When VO in P4/nmm is calculated with r2SCAN+D3(BJ)-ATM, the average DOS within approximately ±0.4 eV of the Fermi level is 0.666 states/eV per atom.

We ran DFT-PBEsol on the (010) surface of Sc5SeS5 in P-1 (10.9 Å film) and found that its work function is 3.57 eV.

When FePt$_{3}$Ga(100) in C2/c (6.5 Å thick) is calculated with DFT (r2SCAN) (remark: doubtful), the spin polarisation in the vicinity of the Fermi level is -12.60 %.

When a sheet of USeO5 in P21/m (2 layers) is calculated with rVV10, the conduction band minimum below the vacuum level is 5.21 eV.

When Hf$_{4}$ZrRh in P4/mmm is calculated with SOGGA, the average DOS within approximately ±0.4 eV of the Fermi level is 1.096 states/eV per atom.

We ran r2SCAN+SOC on Pt$_{8}$In(100) in I4/mmm (8.4 Å thick) and found that its average DOS within approximately ±0.2 eV of the Fermi level is 1.205 states/eV per atom.

When Sb substituting for Te in TeI$_{4}$ in P-1 (site fraction 1/6) is calculated with HSE06+D3(BJ), the theoretical maximum gap around the Fermi energy is 1.556 eV and the theoretical energy of the lowest unoccupied state relative to the highest occupied state is 0.000 eV.

When a freestanding sheet of InSbGeTe$_{4}$ in R3m (1L nanosheet) is calculated with DFT (LDA), the theoretical smallest direct gap is 0.689 eV.